AlBaMg11 (C2/m) by r2SCAN → single-crystal elastic constant C46 -0.5 GPa